Task: estimate the r²SCAN result for GeSe₂Sn (P2₁/c).
Answer: mean electron effective mass 0.31 electron masses

Task: estimate the HSE06+D3 result for As₂OS₂ (C2/m).
Answer: mean electron effective mass 0.47 electron masses